Zr3Li (space group Cmcm, #63) was studied in GGA-PBEsol, where its elastic Debye temperature θD equals 247.1 K.